{"compound": "HfO2 (amorphous, 6.7 surface OH per nm²)", "system": "surface O atom (bonded to Hf, and to Si of the adsorbate; accepting an H bond from O; level with the adsorbate-free surface's top heavy atom) beside the adsorbed product of the step O-H* + SiMe3(NMe2) → O-SiMe3* + HNMe2, coverage 0.84 per nm²", "method": "r²SCAN on r²SCAN+rVV10 geometries", "remark": "one small patch, and a learned potential made the glass; the product may have lower forms", "ground-state q_Bader(O) [e]": -1.49, "q_Bader(O) with the core hole (hole charge included) [e]": -0.86}
{"compound": "*OBO → *BO + *O over Ir(211)", "method": "r²SCAN+rVV10//rev-vdW-DF2", "remark": "not checked against measurements", "reaction energy with each species adsorbed separately [eV]": 0.17}